Calculated properties

| Crystal | Symmetry | System | Method | Remark | Result |
|---|---|---|---|---|---|
| AlCu | R$\bar{3}$m, No. 166 | [0001] axis strained uniaxially by -1.2% | PW91 | without LO-TO splitting | highest Γ-point phonon frequency 323 cm-1 |
| LiNa$_3$Nb$_4$O$_{12}$ | C2, No. 5 | (001) biaxial strain, ε = -1.5% | PET-MAD-S 1.6 (machine-learned potential) | - | strain energy 4.771 meV per atom; mean in-plane stress (negative in compression) -3.845 GPa |
| TaMoS4 | - | sheet | r2SCAN | - | electronic DOS in a window of about ±0.2 eV centered on the Fermi energy 0.397 states/eV per atom |
| AsGaTi$_6$ | P$\bar{6}$m2, No. 187 | (0001) biaxial strain, ε = +2% | SevenNet-l3i5 (machine-learned potential) | - | cell volume per atom 16.3 Å^3/atom |
| B2 CoAl | Pm-3m | - | r2SCAN | - | electronic DOS in a window of about ±0.2 eV centered on the Fermi energy 0.346 states/eV per atom; average band velocity magnitude at E$_F$ 2.980 10⁵ m/s |
| Al$_2$AsP | P$\bar{4}$m2, No. 115 | [001] axis strained uniaxially by +1.5% | PET-OMAD-S (machine-learned potential) | - | cell volume per atom 21.7 Å^3/atom |
| Ge$_2$Pb$_2$Se$_3$Te$_3$ | Cm, No. 8 | - | rVV10 | - | calculated density 6.611 g/cm3; ⟨d$_{NN}$⟩ 2.830 Å; lattice parameter a 19.62 Å; lattice parameter b 4.194 Å; unit-cell edge length c 7.416 Å; angle β between the conventional lattice vectors a and c 103.9 deg |
| Co$_2$RhRu | Cmmm, No. 65 | (001) biaxial strain, ε = +1.6% | r2SCAN+rVV10 | doubtful | cell volume per atom 12.9 Å^3/atom |